First-principles data

According to a collision-limit estimate on r2SCAN-D4//PBE0-D3(BJ), the gas-phase reaction ZrH(NMe2)3 → Zr(NMe2)3 + H (remark: not checked against measurements) has a log10(k∞,max/s⁻¹) at 200 °C of -17.8, a log10(k∞,max/s⁻¹) at 300 °C of -11.8 and a log10(k∞,max/s⁻¹) at 400 °C of -7.6.